Computed values

Calculations on Gd2Co2B3C in P1 (at 1.5 GPa) with DFT-r2SCAN yield a mean atomic volume of 13.2 A^3/atom. Calculations on A15 Mo3Al in Pm-3n (+2% uniaxial strain along [111]) with SG4 yield a mean atomic volume of 15.0 A^3/atom.